## KNaS₃Zr [C2/c, monoclinic]
r2SCAN+rVV10 results
average Bader volume of K: 22.8 Å^3
average Bader volume of Na: 9.3 Å^3
average Bader volume of Zr: 13.8 Å^3
average Bader volume of S: 36.6 Å^3

## Co₂InLa₆ [C2/m, monoclinic]
DFT-r2SCAN results
density of states at the Fermi level: 0.67 per eV per atom